Within MACE-MPA-0 (machine-learned potential), CdCu$_2$La$_2$Zn (P$\bar{3}$m1) is found to have an average volume per atom of 23.3 Å^3/atom.

AgHfPt$_6$ (Cmmm) (Cmmm ordered phase) was studied in mBEEF (remark: doubtful: it includes the strain energy of another functional's geometry), where its heat of formation equals -0.56 eV per atom.